DFT results

## ZrTiMn11 (Cm)
r²SCAN results
shear modulus G: 60.8 GPa
elastic modulus: 143 GPa
Poisson's ratio: 0.17
volumetric mass density: 6.24 g/cm^3
bulk modulus: 72.6 GPa
elastic anisotropy index Aᵁ: 0.29

## Al8Cu3La3 (Immm)
r²SCAN results
shear modulus G: 45.8 GPa
elastic modulus: 115 GPa
Poisson's ratio: 0.25
volumetric mass density: 4.90 g/cm^3
bulk modulus: 75.2 GPa
elastic anisotropy index Aᵁ: 0.86

## YAl11 (I41/amd)
r²SCAN results
shear modulus G: 23.1 GPa
elastic modulus: 63.5 GPa
Poisson's ratio: 0.37
volumetric mass density: 3.02 g/cm^3
bulk modulus: 83.2 GPa
elastic anisotropy index Aᵁ: 0.17

## CoGa2Gd (Cmmm)
r²SCAN results
shear modulus G: 47.5 GPa
elastic modulus: 122 GPa
Poisson's ratio: 0.28
volumetric mass density: 8.10 g/cm^3
bulk modulus: 92.0 GPa
elastic anisotropy index Aᵁ: 0.40

## AgMg8Sc2 (P4/mmm)
r²SCAN results
shear modulus G: 26.1 GPa
elastic modulus: 66.0 GPa
Poisson's ratio: 0.26
volumetric mass density: 2.61 g/cm^3
bulk modulus: 46.5 GPa
elastic anisotropy index Aᵁ: 1.8

## AsLiO6Pu (P-1)
r²SCAN results
shear modulus G: 22.8 GPa
elastic modulus: 59.9 GPa
Poisson's ratio: 0.32
volumetric mass density: 5.49 g/cm^3
bulk modulus: 50.2 GPa
elastic anisotropy index Aᵁ: 1.4

## O9P2Sr2V (Cc)
r2SCAN+U results
shear modulus G: 56.6 GPa
elastic modulus: 144 GPa
Poisson's ratio: 0.27
volumetric mass density: 4.25 g/cm^3
bulk modulus: 104 GPa
elastic anisotropy index Aᵁ: 0.64

## CaLa2NbO6 (R-3)
r²SCAN results
shear modulus G: 59.4 GPa
elastic modulus: 152 GPa
Poisson's ratio: 0.28
volumetric mass density: 5.91 g/cm^3
bulk modulus: 114 GPa
elastic anisotropy index Aᵁ: 0.61

## AlPd2ScSr (I-4m2)
r²SCAN results
shear modulus G: 22.3 GPa
elastic modulus: 60.9 GPa
Poisson's ratio: 0.36
volumetric mass density: 5.68 g/cm^3
bulk modulus: 74.2 GPa
elastic anisotropy index Aᵁ: 0.40

## MgTeO3 (Pnma)
r²SCAN results
shear modulus G: 37.5 GPa
elastic modulus: 92.4 GPa
Poisson's ratio: 0.23
volumetric mass density: 4.85 g/cm^3
bulk modulus: 54.0 GPa
elastic anisotropy index Aᵁ: 0.92

## NiSc6Zn5 (Cmmm)
r²SCAN results
shear modulus G: 49.4 GPa
elastic modulus: 125 GPa
Poisson's ratio: 0.26
volumetric mass density: 5.05 g/cm^3
bulk modulus: 87.0 GPa
elastic anisotropy index Aᵁ: 0.90

## Co2CrTi3 (Cmmm)
r²SCAN results
shear modulus G: 71.8 GPa
elastic modulus: 183 GPa
Poisson's ratio: 0.27
volumetric mass density: 6.40 g/cm^3
bulk modulus: 133 GPa
elastic anisotropy index Aᵁ: 0.07

## BiCu3O2(SeO3)2I (Pmmn)
r2SCAN+rVV10 results
shear modulus G: 25.3 GPa
elastic modulus: 67.0 GPa
Poisson's ratio: 0.32
volumetric mass density: 5.98 g/cm^3
bulk modulus: 60.7 GPa
elastic anisotropy index Aᵁ: 0.57

## CaNO2Ta (Pmc21)
r²SCAN results
shear modulus G: 106 GPa
elastic modulus: 263 GPa
Poisson's ratio: 0.24
volumetric mass density: 7.23 g/cm^3
bulk modulus: 168 GPa
elastic anisotropy index Aᵁ: 0.13

## As3CuPd4Sr2 (P-4m2)
r²SCAN results
shear modulus G: 29.3 GPa
elastic modulus: 79.8 GPa
Poisson's ratio: 0.36
volumetric mass density: 7.61 g/cm^3
bulk modulus: 96.3 GPa
elastic anisotropy index Aᵁ: 0.86

## DyPPt (P-6m2)
r²SCAN results
shear modulus G: 53.0 GPa
elastic modulus: 141 GPa
Poisson's ratio: 0.33
volumetric mass density: 11.4 g/cm^3
bulk modulus: 132 GPa
elastic anisotropy index Aᵁ: 0.33